Computed values

With r²SCAN, we obtain for the complex formed by a hafnium vacancy defect and hafnium-site zirconium (VHf–ZrHf) in baddeleyite-type hafnium oxide (remark: the host may rearrange around Zr_Hf–v_Hf(+1); a lower state of Zr_Hf–v_Hf(+1) may be missing; the host may rearrange around Zr_Hf–v_Hf(0)) a transition level ε(0/+) measured from the VBM of -0.04 eV.
Calculations on the complex formed by an oxygen vacancy defect and oxygen-site fluorine (VO–FO) in α-alumina (No. 167) with HSE yield a transition level ε(-/0) measured from the VBM of 7.07 eV and a transition level ε(-/0) measured down from the CBM of 1.04 eV.
With r2SCAN with HSE06 band edges, we obtain for a carbon vacancy defect (VC) in 27R-silicon carbide (3a position with (x, y, z) = (0, 0, 0.25)) a transition level ε(2-/-) measured from the VBM of 2.88 eV and a transition level ε(2-/-) measured down from the CBM of 0.04 eV.
With r2SCAN with HSE06 band edges, we obtain for cesium-site strontium (SrCs) in cesium hexafluorohafnate (No. 164) (remark: further charges may be stable) a transition level ε(0/+) measured from the VBM of 7.47 eV and a transition level ε(0/+) measured down from the CBM of 2.11 eV.
With HSE, we obtain for interstitial Sn in SnO (Pmn21) (remark: further charges may be stable) a transition level ε(+/2+) measured from the VBM of 1.13 eV, a transition level ε(+/2+) measured down from the CBM of 0.95 eV, a transition level ε(0/+) measured from the VBM of 1.41 eV and a transition level ε(0/+) measured down from the CBM of 0.67 eV.
With r2SCAN with HSE06 band edges, we obtain for a native zirconium interstitial (Zr_i) in HZO (No. 65) (remark: further charges may be stable) a transition level ε(3+/4+) measured from the VBM of 3.54 eV, a transition level ε(3+/4+) measured down from the CBM of 1.75 eV, a transition level ε(2+/3+) measured from the VBM of 3.58 eV, a transition level ε(2+/3+) measured down from the CBM of 1.72 eV, a transition level ε(0/2+) measured from the VBM of 4.36 eV and a transition level ε(0/2+) measured down from the CBM of 0.93 eV.
With r2SCAN+rVV10 with HSE06 band edges, we obtain for an antimony vacancy defect (VSb) in chalcostibite-type copper antimony diselenide (remark: further charges may be stable) a transition level ε(3-/+) measured from the VBM of 0.23 eV and a transition level ε(3-/+) measured down from the CBM of 0.98 eV.
With r2SCAN with HSE06 band edges, we obtain for tungsten-site niobium (NbW) in O11P2W2 (No. 62) (4c site (0.2, 0.25, 0.6)) a transition level ε(+/2+) measured from the VBM of 1.11 eV, a transition level ε(+/2+) measured down from the CBM of 2.85 eV, a transition level ε(-/0) measured from the VBM of 1.51 eV and a transition level ε(-/0) measured down from the CBM of 2.45 eV.
Calculations on a native scandium interstitial (Sc_i) in F7KSc2 (No. 65) with r2SCAN with HSE06 band edges (remark: further charges may be stable) yield a transition level ε(2+/3+) measured from the VBM of 5.99 eV, a transition level ε(2+/3+) measured down from the CBM of 2.35 eV, a transition level ε(+/2+) measured from the VBM of 7.42 eV and a transition level ε(+/2+) measured down from the CBM of 0.92 eV.
With r2SCAN with HSE06 band edges, we obtain for selenium-site iodine (ISe) in cobalt phosphoselenide (No. 61) (remark: further charges may be stable) a transition level ε(0/+) measured from the VBM of 1.43 eV and a transition level ε(0/+) measured down from the CBM of 0.04 eV.
Calculations on germanium-site boron (BGe) in GeI2La2 (No. 166) with HSE yield a transition level ε(-/0) measured from the VBM of 0.63 eV and a transition level ε(-/0) measured down from the CBM of 0.07 eV.
With r2SCAN with HSE06 band edges, we obtain for oxygen-site nitrogen (NO) in GeO16Sn7 (No. 71) (8l site at (0, 0.19, 0.38)) (remark: further charges may be stable) a transition level ε(-/0) measured from the VBM of 2.54 eV and a transition level ε(-/0) measured down from the CBM of 0.29 eV.
Calculations on copper on the zirconium site (CuZr) in CuInSe3Zr (No. 63) with r2SCAN with HSE06 band edges (remark: further charges may be stable) yield a transition level ε(-/0) measured from the VBM of 0.00 eV, a transition level ε(-/0) measured down from the CBM of 0.79 eV, a transition level ε(2-/-) measured from the VBM of 0.00 eV, a transition level ε(2-/-) measured down from the CBM of 0.78 eV, a transition level ε(3-/2-) measured from the VBM of 0.01 eV and a transition level ε(3-/2-) measured down from the CBM of 0.78 eV.
Calculations on the complex formed by hydrogen in an interstitial position and indium-site tungsten (H_i–W_In) in IGZO (No. 10) (alloy in an ordered configuration) with HSE (remark: at or just beyond a band edge in HSE06) yield a transition level ε(+/2+) measured from the VBM of 3.10 eV and a transition level ε(+/2+) measured down from the CBM of -0.12 eV.
Calculations on an oxygen vacancy defect (VO) in O3SnTa (No. 5) (4c site (0.05, 0.33, 0.33)) with r2SCAN with HSE06 band edges yield a transition level ε(+/2+) measured from the VBM of 0.06 eV, a transition level ε(+/2+) measured down from the CBM of 0.00 eV, a transition level ε(0/+) measured from the VBM of 0.06 eV and a transition level ε(0/+) measured down from the CBM of 0.00 eV.
With HSE, we obtain for C on O's site in Sr2GeO4 (Fddd) (remark: further charges may be stable) a transition level ε(3+/4+) measured from the VBM of 1.37 eV, a transition level ε(3+/4+) measured down from the CBM of 3.87 eV, a transition level ε(2+/3+) measured from the VBM of 1.98 eV, a transition level ε(2+/3+) measured down from the CBM of 3.25 eV, a transition level ε(+/2+) measured from the VBM of 2.58 eV and a transition level ε(+/2+) measured down from the CBM of 2.65 eV.